Computed values

r²SCAN run on (112) tetragonal BaGa4 surface (I4/mmm, No. 139), outermost layer Ga, subsurface BaGa2 finished: tensile surface stress τ averaged over in-plane directions = 1.7 N/m
r²SCAN run on (11-20) hexagonal Na3Ca3InP4 surface (P63mc, No. 186), outermost layer Na (out of NaCa), subsurface P, Ca (out of NaCa) and NaCaInP2 finished: tensile surface stress τ averaged over in-plane directions = -0.1 N/m
r²SCAN run on (112) orthorhombic Sc3IrC4 surface (Immm, No. 71), outermost layer C, subsurface Sc finished: tensile surface stress τ averaged over in-plane directions = 1.0 N/m
r2SCAN+rVV10 run on (001) orthorhombic Ca3AlSb3 surface (Pnma, No. 62), outermost layer Ca, subsurface CaSb finished: tensile surface stress τ averaged over in-plane directions = -0.5 N/m
r²SCAN run on (001) tetragonal Hf4CuP surface (P4/mcc, No. 124), outermost layer a half-occupied layer of CuP, subsurface 4 Hf finished: tensile surface stress τ averaged over in-plane directions = 1.5 N/m
r²SCAN run on (11-1) monoclinic PbBiVO5 surface (C2/m, No. 12), outermost layer Pb, subsurface O finished: tensile surface stress τ averaged over in-plane directions = 0.6 N/m
r²SCAN run on (110) tetragonal ScCrO4 surface (I41/amd, No. 141), outermost layer 2 O, subsurface ScCr finished: tensile surface stress τ averaged over in-plane directions = 1.1 N/m
r2SCAN+U run on (10-1) monoclinic Cr(BF4)2 surface (C2/c, No. 15), outermost layer F, subsurface F and B finished: tensile surface stress τ averaged over in-plane directions = 0.3 N/m